First-principles data

1. Ag3Ge5P6 (I-43m): r2SCAN meta-GGA computed band gap 0.68 eV; vs experimental value: band gap 0.76 eV (single crystal, p-type)